First-principles data

Calculations on Cs2KHSe2O8 in C2/m with OFR2 (remark: doubtful: the cell and its end members may not have kept one structure) yield an energy of mixing ΔE_mix (reference states: Cs₃HSe₂O₈ and K₃HSe₂O₈, both in space group C2/m) of 3.855 meV atom⁻¹.